Calculated properties

pentatitanium trisilicide (P63/mcm, hexagonal), chromium interstitial migration / optB86b-vdW on r2SCAN geometries / magnetic moment of Cr (in the lowest state): 1.17 μB